First-principles data

Formula; Symmetry; Case; Method; Remark; Conduction-band effective mass [mₑ]; measured
Ba3 O9 Ti2 Zr1; Pmm2; +3.6% equibiaxial strain in (001); r2SCAN meta-GGA; -; 0.88; -
C1 Ga1 Li1; P6_3/mmc; -; MS2; -; 0.26; -
Pb2WMoO8; I-4; -; DFT (PBE); -; 1.19; -
Hf1 S4 Zr1; P-3m1; -2.4% uniaxial deformation along [1-100], cell otherwise fixed; GLLB-SC; -; 0.57; -
InGaO3; R-3; +2.25% shear strain between [1-100] and [11-20]; DFT-LDA; -; 0.16; -
Al2 La1 O6 Y1; P-3m1; -; r2SCAN meta-GGA; -; 0.41; -
Zn3InAlO6; R3m; +1.5% uniaxial strain along [11-20], other dimensions held; DFT (PBE); -; 0.22; -
Ga2 N5 Sc2 Y1; Imm2; keeping the YSc2In2N5 lattice; r2SCAN+rVV10+SOC; -; 0.17; -
O6 Pb2 Sn1 Ti1; P4/mmm; -; DFT (PBEsol); doubtful; 0.71; -
α-PbO2-type TiO2; -; +2% equibiaxial strain in (100); GFN1-xTB (tight binding); doubtful; 4.53; unstrained TiO2 (anatase, I41/amd): electron mass 1 m_e (single crystal)
Cl1 Tl1; Cmcm; biaxially strained by +1% in the (100) plane, cell otherwise fixed; DFT (PBE); doubtful; 0.30; unstrained Cl1 Tl1 (phase not stated): electron mass 0.551 m_e (polaron mass, at 5 K or lower, cyclotron resonance)
Al2 As5 In3; Imm2; -; r2SCAN meta-GGA; -; 0.07; -
Na2CuClBr2; P3m1; -; PBE+D3(BJ); -; 0.31; -
Ga2 In1 O6 Y1; R3; -; r2SCAN meta-GGA; -; 0.30; -
C2 Si1 Ti1; P3m1; -; r2SCAN meta-GGA; -; 0.68; -
Cd4 Cl1 I1 P6; C2; +0.8% equibiaxial strain in (010); r2SCAN meta-GGA; -; 0.33; -
Al2 Ga1 In1 O6; R3; biaxially strained by -3.6% in the (0001) plane, cell otherwise fixed; DFT (PBE); -; 0.35; -
Nb1 O8 Sc1 Si2; I-4m2; keeping the LuSi2NbO8 lattice; DFT (PBEsol); -; 1.96; -
S1 Se1 Zn2; P3m1; +2.25% equibiaxial strain in (0001); r2SCAN meta-GGA; -; 0.17; -
tetragonal SnTiO3; P4mm; -; DFT (PBEsol); doubtful; 1.00; -
Li7 O6 Ta1; R3; +1.5% equibiaxial strain in (0001); DFT (PBEsol); doubtful: the differences between the cells may be largely numerical noise or rounding; 2.42; -
N2 Si1 Zn1; R3m; -; r2SCAN+rVV10; -; 0.24; -
orthorhombic tridymite (SiO2); C222_1; +2% uniaxial deformation along [010], cell otherwise fixed; DFT-LDA; -; 0.72; SiO2 (amorphous): electron mass 0.5 m_e (film, tunnelling effective mass, thermally grown thin oxide, Fowler-Nordheim tunnelling)
CaCl2-type CaBr2; Pnnm; +1.2% biaxial strain in the (100) plane; DFT (PBEsol); -; 0.79; -